Computed values

FrCdI3 (C2/m), (001) surface, 12.2 Å film by HSE06 → theoretical band gap 4.12 eV
BaCa2Mg2Sn2 (R-3m) by r2SCAN → formation energy -0.55 eV/atom
GaBN2 (P-4m2) by HSE06 → density 5.408 g/cm³, mean distance to the nearest neighbour 1.702 Å, mean distance from Ga to its 4 nearest neighbours 1.891 Å, mean distance from B to its 4 nearest neighbours 1.639 Å
K2CuVSe4 (Fddd), (100) surface, 6.9 Å film by HSE06 (remark: doubtful: the run may have ended in a false, metastable or unconverged electronic or spin state) → largest spin moment on one atom 2.339 μB
ordered Mg0.5Zn1.5Rh (010) (P2_1/m), 8.1 Å thick by PBEsol → work function 4.36 eV
Rh3Ga2S2 (R-3m) by HSE06 → elastic Debye temperature 377.8 K
Sc2Zr2O7 (110) (C2/m), 10.6 Å thick by r2SCAN (remark: doubtful: the cells may differ in a second way, such as a distortion that only some of them made, so their differences needn't come from the stated change) → theoretical band gap 4.43 eV
CaCu3Ge4O12 (Im-3) by PBEsol+U → net magnetic moment 0.15 μB/atom
BaMgAu2Zn2 (C2/m), neutral O interstitial, 24-atom cell by PBEsol → density of states within about 0.4 eV of the Fermi level 0.370 states/eV per atom
Ca2Zn2In (P4/mbm), Ag-for-In substitution (AgIn), substitution level 1/6 by LDA (remark: doubtful: it includes the strain energy of another functional's geometry) → substitution energy 0.68 eV
Bi2Sb3GaTe9 (Cm) by rev-vdW-DF2 → density of states within about 0.4 eV of the Fermi level 0.277 states/eV per atom
Cs2VF4 (I4/mmm), (100) surface, 6.3 Å film by r2SCAN (remark: not the ground state) → net magnetic moment 0.43 μB/atom
VMo11 (001) (Immm), 6.6 Å thick by PBEsol → work function 4.86 eV
MgCd5Te6 (P-4m2), neutral Cd-site vacancy (VCd) (site 2 of 3), 24-site supercell by DD-r2SCANH (remark: doubtful: the moment doesn't fit the electron count, so bands are partly filled on this k-mesh) → theoretical widest gap near the Fermi level 1.432 eV, theoretical gap between filled and empty levels 0.000 eV, net spin moment of the cell 1.25 μB, largest spin moment on one atom 0.234 μB
Nb3B4 (C2/m), Ta substituting for Nb (7-fold site), 1 in 15 by r2SCAN+SOC → density of states within about 0.4 eV of the Fermi level 0.285 states/eV per atom
VNbO4 (010) (Pbcn), 17.2 Å thick by r2SCAN → mean distance to the nearest neighbour 1.922 Å, distance between the film's outermost nuclei 16.13 Å, shortest distance between two atoms 1.827 Å